DFT results

With r²SCAN molecular dynamics, we obtain for one impact of a neutral 6.8 eV Xe atom on bare Pt(111) (incident at 30° from the normal, on a line that passes 1.38 Å from Pt at the top and 1.69 Å from Pt at the top, slab at 0 K, depths below the host's highest atom, negative above it) (remark: one trajectory, not a mean) a depth of the incident particle at 118.7 fs of -1.62 Å, a depth of the incident particle at 154.7 fs of -1.82 Å, a depth of the incident particle at 190.7 fs of -2.25 Å, a depth of the incident particle at 226.7 fs of -2.73 Å, a depth of the incident particle at 298.7 fs of -3.70 Å and a depth of the incident particle at 334.7 fs of -4.17 Å.